Computed values

r2SCAN+rVV10 predicts that the reaction ZnEt2 → ZnEt* + Et* (dissociative adsorption) on clean monoclinic ZrO₂(-111) (calculated in a cell of 1.33 square nanometers) (remark: the saddle may be that of another motion) has a TS bond length of the new Zn-O bond of 1.84 Å, a TS bond length of the new C-Zr bond of 2.34 Å and a TS bond length of the scissile Zn-C bond of 3.34 Å.